Computed values

Compound  Case  Functional  Remark  Net spin moment (charge state 0) [μB]  Length of the O atom's shortest bond, to Si (charge state 0) [Å]  Intrinsic atomic orbital (IAO) charge of the O atom (charge state 0) [e]
O interstitial near the SiO₂/4H-SiC(11-20) interface  amorphous SiO₂ layer, 0.8 Å away from interface 1, bonded to 2 silicon atom(s) when the charge is +1 and 2 when it is -2  HSE06  one site in one model; the defect moves or rebonds away from this site  0.00  1.573  -0.91